Computed values

DFT-PBEsol run on Au2SbAsS4 (#1) finished: electron effective mass = 0.38 m_e
PET-MAD-S 1.6 (machine-learned potential) run on LiZn2InO4 (#121) finished: lowest optical phonon at the zone centre (negative if imaginary) = 127.3 cm⁻¹, mean lattice thermal conductivity at 300 K = 14.90 W/(m K), lattice thermal conductivity across the c axis at 300 K = 15.01 W/(m K), lattice thermal conductivity along the c axis at 300 K = 14.69 W/(m K), mean lattice thermal conductivity at 300 K with a single isotope of each element = 15.30 W/(m K)
AM05 run on CdHg2S3 (#36) finished: electron effective mass = 0.05 m_e
DFT-PBEsol run on PtAu4 (#87), +1.5% biaxial strain in the (100) plane (remark: without LO-TO splitting) finished: highest zone-center phonon = 144 cm-1
MACE-MPA-0 (machine-learned potential) run on MgRh2Si (#123) finished: volume = 14 Å³/atom
rSCAN run on CaIr2O6 (#162) (remark: doubtful: it includes the strain energy of another functional's geometry) finished: formation energy = -1.4 eV/atom
DFT (LDA) run on MgZnZr2Rh2 (Imma) (remark: doubtful: it includes the strain energy of another functional's geometry) finished: formation energy = -0.5 eV/atom
hybrid DFT (HSE06) run on Sr2Mn2OTe2F2 (#139), -1.5% uniaxial strain along [110], other dimensions held finished: calculated band gap = 2.3 eV